Calculated properties

La2Lu3ZrGa4 in C222
functional: DFT-LDA
remark: doubtful: it includes the strain energy of another functional's geometry
energy of mixing from LaLu2Ga2 and LaZr2Ga2 in the I4/mmm structure: 16.21 meV/atom